Computed values

When LuBa2PO6 in Fm-3m (ε_biax = -0.8% in the (001) plane) is calculated with r²SCAN, the static k value is 19.6.
We ran r²SCAN on CaSr2BaSe3S in Pm and found that its static k value is 13.0.
We ran r²SCAN on InSrO6I in P312 (at the lattice parameters of RaInO6I) and found that its static k value is 14.5.
We ran r²SCAN on HfIn2CdO6 in R3 (at the lattice parameters of CdIn2GeO6) and found that its static k value is 11.8.
We ran r²SCAN on NbLi3S3Te in R3m and found that its static k value is 4.3.
When GaNaO2 in R-3m (ε_biax = +1% in the (0001) plane) is calculated with GGA-PBEsol, the static k value is 11.4.
When AlTaO4 in C2/c is calculated with GGA-PBEsol, the static k value is 33.8.
When KRb2CsS2 in P-4m2 (+2.4% strain applied along the [100] axis) is calculated with GGA-PBEsol, the static k value is 6.8.
We ran GGA-PBEsol on AgLaSr2F8 in I4/mmm and found that its static k value is 8.8.
We ran GGA-PBEsol on CsAuSe3 in C2/c (+3.6% shear strain between [001] and [010]) (remark: doubtful) and found that its static k value is 12.1.
When K2RbBiF6 in R3 is calculated with GGA-PBEsol, the static k value is 6.3.
When B5As2P3 in R3m is calculated with r²SCAN, the static k value is 9.0.